monoclinic GeSi2O6 [C2, No. 5], +1% uniaxial deformation along [001] | PET-OMAD-S (machine-learned potential) | frequency of the lowest Γ-point optical mode (negative values denote imaginary frequencies) 119.7 cm^-1
trigonal HfZrNbN3 [P3m1, No. 156] | r²SCAN+SOC | ΔHf -1.65 eV per atom
rhombohedral Rh5PtB6 [R32, No. 155], (0001)-plane biaxial strain: +1%, cell clamped out of plane | DFT (PBE) | calculated band gap Eg 0.00 eV
orthorhombic lanthanum aluminum oxide (LaAlO3) [Imma, No. 74] | SevenNet-l3i5+D3(BJ) (machine-learned potential) | ΔHf -3.43 eV per atom [observed: LaAlO3 (R-3c): formation enthalpy -3.7185 eV/atom (298 K)]
MoO3, sheet, -0.75% biaxial strain in its plane | PET-OMAD-S (machine-learned potential) | strain energy 0.987 meV/atom | average in-plane stress (tensile positive) -1.228 N/m
monoclinic Mo3ReS7Te [Cm, No. 8], under biaxial strain of +0.75% in the (100) plane | revTPSS | calculated band gap Eg 0.00 eV
orthorhombic Fe2PtNi5 [Cmmm, No. 65] | WC | mean density of states in a window of roughly ±0.2 eV centred on EF 0.771 states/eV per atom | spin polarization around the Fermi energy -58.16 % | maximum local spin moment 2.857 Bohr magnetons
tetragonal ordered Hf0.25Zr0.75O2 [P-42m, No. 111], under biaxial strain of -3% in the (110) plane | DFT (PBEsol) (remark: doubtful) | hole effective mass mh* harmonically averaged over directions 1.572 m0